Compound & Symmetry & System & Functional & Result \\
\hline
monoclinic C$_{8}$H$_{18}$As$_{2}$O$_{4}$ & C2/m & P = 2 GPa & HSE06+D3 & theoretical min. direct gap 5.508 eV; hole effective mass m$_{h}$* harmonically averaged over directions 4.077 m0 \\
monoclinic AlGaTe$_{2}$ & Cm & biaxial ε$_{∥}$ = +3%, (001) plane & DD-r2SCANH & theoretical min. direct gap 1.484 eV \\
tetragonal Ga$_{4}$AlP$_{5}$ & I$\bar{4}$m2 & P = 6 GPa & DD-r2SCANH & theoretical min. direct gap 2.250 eV; median energy of optical excitations 5.700 eV \\
cubic SrMgYTaO$_{6}$ & F$\bar{4}$3m & - & sX-LDA & theoretical min. direct gap 4.455 eV \\
trigonal MgHg$_{7}$S$_{4}$Se$_{4}$ & P3m1 & - & r2SCANh & theoretical min. direct gap 0.202 eV \\
triclinic SnC$_{2}$N$_{2}$Se$_{2}$ & P$\bar{1}$ & - & evGW0@r2SCAN & theoretical min. direct gap 3.703 eV \\
trigonal Sn$_{2}$As$_{2}$Se$_{5}$ & P$\bar{3}$m1 & +1.5% [1$\bar{1}$00]/[0001] shear strain & HSE03 & theoretical min. direct gap 0.516 eV \\
tetragonal LuScCu$_{2}$O$_{2}$Se$_{2}$ & P4mm & P = 20 GPa & HSE06 & theoretical min. direct gap 3.011 eV \\
orthorhombic Cs$_{4}$Mg$_{2}$Cd$_{2}$Sb$_{3}$As & Fmm2 & P = 1.5 GPa & HSE06 & theoretical min. direct gap 0.946 eV \\
trigonal TiS$_{2}$O$_{6}$ & P$\bar{3}$m1 & cell parameters taken from ZrS$_{2}$O$_{6}$ & rev-vdW-DF2 & theoretical min. direct gap 1.699 eV \\
orthorhombic silver metasilicate & P2$_{1}$2$_{1}$2$_{1}$ & biaxial ε$_{∥}$ = +1.5%, (001) plane & B3LYP & theoretical min. direct gap 2.471 eV \\
CSe2 & Pa-3 & at 1.5 GPa & GW (G₀W₀@PBE) & theoretical min. direct gap 3.799 eV \\